When a shorted capacitor of polar (Pca21) Hf0.5Zr0.5O2 (001) between Mo(110) electrodes (8 cation planes thick, ordered alloy, bcc Mo strained to fit the film, abrupt single-domain model, polarization counted from cubic fluorite, with 1 O removed for each outermost cation at its top interface) is calculated with PBEsol on r2SCAN+rVV10 geometries (remark: not checked against measurements), the ΔΦBn (mean of top and bottom interfaces, up minus down polarization) is -0.45 eV and the areal energy difference ΔE/A (polarised up minus polarised down) is 0.25 J m⁻².